reaction Ni(tmeda)Cl2* + Al* → Ni(tmeda)Cl* + AlCl* on Al-terminated Ni2Al3(10-11), tmeda: tetramethylethylenediamine | rev-vdW-DF2 (remark: this method puts whole depositions too far uphill) | ΔE of reaction with adsorbates at infinite separation: -0.28 eV